Calculations on F on O's site in stibioclaudetite (SbAsO3) in P21/c (site 4e at 0.02 0.59 0.67) with r2SCAN+rVV10 with HSE06 band edges yield a zero phonon line (hole capture at charge -1) of 2.55 eV, a relaxation energy (hole capture at charge -1) of 1.33 eV, a mean phonon energy (hole capture at charge -1) of 33 meV, a classical barrier to nonradiative capture (hole capture at charge -1) of 0.28 eV, an emission peak if radiative (hole capture at charge -1) of 1.22 eV and an emission width at 300 K (hole capture at charge -1) of 0.66 eV.
Calculations on a barium vacancy in Ba₂NH in R3̄m (in the growth limit that most favours this defect) with r2SCAN with HSE06 band edges yield a formation energy with Fermi level in mid gap of 1.06 eV.